Computed values

Formula & Space group & Case & Method & Heat of formation [eV/atom] & lab value \\
\hline
BaNi5Ga3 & P4/mmm & - & r²SCAN & -0.29 & - \\
tetragonal Rb$_{2}$La$_{4}$O$_{4}$Te$_{3}$ & I4/mmm, #139 & - & r²SCAN & -2.74 & - \\
WB2 & P-6m2 & - & r²SCAN & -0.35 & - \\
Be2B2O5 & C2 & - & HSE06 & -2.56 & - \\
tetragonal BaLaPd$_{4}$Ge$_{2}$Si$_{2}$ & P4/mmm, #123 & - & r²SCAN & -0.81 & - \\
tetragonal trisodium orthovanadate (Na$_{3}$VO$_{4}$) & I$\bar{4}$2m, #121 & - & r²SCAN & -2.34 & Na3VO4 (phase not stated): formation enthalpy = -1756 kJ/mol (hexagonal) \\
rhombohedral K$_{6}$PdAs$_{2}$ & R$\bar{3}$m, #166 & - & r2SCAN+rVV10 & -0.42 & - \\
orthorhombic Ba$_{6}$Ti$_{3}$Te$_{2}$O$_{18}$ & Immm, #71 & - & r²SCAN & -2.77 & - \\
monoclinic Ba$_{4}$Tb$_{8}$Rh$_{14}$Ir$_{9}$ & P2/m, #10 & - & r²SCAN & -0.64 & - \\
orthorhombic AgHg$_{3}$ & Cmcm, #63 & - & r²SCAN & 0.08 & - \\
trigonal LiLa$_{6}$Al$_{3}$Se$_{14}$ & P3, #143 & - & r²SCAN & -1.91 & - \\
monoclinic La$_{2}$NiHfO$_{6}$ & P2$_{1}$/c, #14 & - & r2SCAN+U & -3.35 & - \\
BiSb4Te2 & R-3m & - & r2SCAN+D4 & -0.08 & - \\
orthorhombic LiAl$_{6}$Sb$_{6}$Br & Pmn2$_{1}$, #31 & - & r2SCAN+rVV10 & -0.40 & - \\
orthorhombic Hf$_{2}$NiPt$_{5}$ & Amm2, #38 & - & r²SCAN & -1.04 & - \\
Na3Cd2SbO6 & C2/c & - & r²SCAN & -1.67 & - \\
tetragonal Y$_{2}$ZrN$_{3}$ & I4/mmm, #139 & - & r²SCAN & -1.94 & - \\
monoclinic Sm$_{4}$Re$_{3}$Al$_{5}$ & P2$_{1}$, #4 & - & r²SCAN & -0.38 & - \\
Hf2B2O7 & P21/m & - & HSE06 & -3.11 & - \\
LaCuO3 & R-3c & - & r²SCAN & -2.27 & - \\
triclinic Hf$_{2}$TaO$_{5}$N & P$\bar{1}$, #2 & - & HSE06 & -3.08 & - \\
Na7Pr16CuGeRu7O48 & P-1 & - & r²SCAN & -2.58 & - \\
tetragonal Pt$_{4}$Si & I4$_{1}$/amd, #141 & - & r²SCAN & -0.47 & - \\
NiSeO4 & Cmcm & - & r2SCAN+U+rVV10 & -0.97 & - \\
orthorhombic Ta$_{9}$Nb$_{3}$In$_{5}$C$_{8}$ & Pmm2, #25 & - & PBEsol & -0.55 & - \\
tetragonal BaB$_{2}$S & P4/nmm, #129 & - & r2SCAN+rVV10 & -1.24 & - \\
ZnCd$_3$Hf$_{11}$Mg$_6$KB$_{30}$ & P31m & - & r²SCAN & -0.68 & - \\
trigonal Sc$_{7}$PbB$_{12}$Bi & P3m1, #156 & - & r2SCAN+rVV10 & -0.80 & - \\
monoclinic Fe$_{2}$Zn & C2/m, #12 & - & r²SCAN & 0.00 & - \\
In$_3$AgPdRh$_4$Mn$_3$ & P2$_1$ & - & r²SCAN & -0.45 & - \\
hexagonal Ru$_{3}$Be & P6$_{3}$/mmc, #194 & - & r²SCAN & 0.09 & - \\
Ca8As2S5 & C2/m & no spin & r²SCAN & -2.06 & - \\